## short-circuited TiN(111)/Hf₀.₅Zr₀.₅O₂(001)/TiN(111) capacitor with a polar Pca2_1 film and Ti-terminated electrodes, 8 cation planes thick, ordered alloy, rock-salt TiN strained to fit the film, abrupt single-domain model, polarization counted from cubic fluorite, with Sc in place of all the outermost cations and 1/2 O removed for each outermost cation at its top interface, polarized away from the top interface
PBEsol on r2SCAN+rVV10 geometries results
remark: the same calculation in HSE06 missed its lab check; the film became distorted at an interface
electron barrier (interface that the polarization points away from): 1.76 eV
electron barrier (interface that the polarization points toward): 0.29 eV
hole barrier (interface that the polarization points away from): 2.26 eV
hole barrier (interface that the polarization points toward): 3.73 eV

## (001)-oriented ferroelectric Hf₀.₅Zr₀.₅O₂ film (Pca2_1) sandwiched between short-circuited TaN(001) electrodes, ordered alloy, 8 cation layers thick, TaN (NaCl structure) strained to the film's in-plane lattice, single-domain state, abrupt interfaces, polarization zero at cubic fluorite
PBEsol on r2SCAN+rVV10 geometries results
remark: the same calculation in HSE06 missed its lab check; the electrode is strained by up to 6.9%
electron barrier (interface that the polarization points toward): 0.83 eV